Calculated properties

AK13 gives CsHO (Cmc21) (-3% biaxial strain in the (001) plane) a calculated band gap Eg of 6.11 eV.

HISS predicts that LaNa2CsCl6 (#146) has a CBM effective mass of 0.49 mₑ.

HSE gives Cd2BeO3 (#44) (-0.8% biaxial strain in the (001) plane) a mean atomic volume of 12.3 Å^3/atom.

PET-OMat-S (machine-learned potential) gives ordered Ta0.5Nb0.5C (#141) a formation enthalpy of -0.58 eV per atom.

r²SCAN predicts that CdNa2GeSe4 (#82) has a harmonic mean of the directional hole effective masses of 0.569 mₑ.

SevenNet-l3i5+D3(BJ) (machine-learned potential) gives NiCuBa2O4 (#12) (-3% biaxial strain in the (001) plane, other dimensions held) a softest optical mode frequency at q = 0 (negative if unstable) of 77.85 cm⁻¹.

GGA-PBEsol predicts that ThBaRb2Te4 (#10) has a bulk modulus B of 24 GPa.

SevenNet-0 (machine-learned potential) predicts that IrBaH6 (#166) has a formation enthalpy of -0.40 eV per atom.

r²SCAN gives RbH2SeI (#51) a ⟨ε∞⟩ of 2.684 and a n_avg (long-wavelength limit, mean over directions) of 1.638.

TPSSh gives Ga2SiTe (#122) (+1% uniaxial strain along [001]) a calculated minimum direct band gap of 1.566 eV.

vdW-DF2 predicts that Zr4N3 (#65) has a mean atomic volume of 14.8 Å^3/atom.

GGA-PBEsol gives M'-TaYO4 (-1.5% biaxial strain in the (010) plane, other dimensions held) (remark: without LO-TO splitting) a maximum zone-center phonon frequency (no LO-TO splitting) of 820 cm⁻¹. Experimentally, unstrained TaYO4 (M' (modified monoclinic), P2/c) has a highest zone-centre phonon of 818 cm⁻¹ (powder, Raman-active modes only, Raman spectroscopy).

DFT-LDA predicts that Te2O2SeS (Pm) (remark: doubtful: the cell and its end members may not have kept one structure) has an alloy formation enthalpy from the P21/m parent compounds TeOSe and TeOS of 2.516 meV atom⁻¹.

HSE predicts that IrSbP (P21/c) (-1.5% biaxial strain in the (001) plane) has a calculated band gap Eg of 1.35 eV.

r²SCAN predicts that WAlS4 (C2/m) has a softest optical mode frequency at q = 0 (negative if unstable) of 87.65 cm⁻¹.

GFN1-xTB (tight binding) gives In7P2As4Sb (#160) a mean atomic volume of 28.4 Å^3/atom.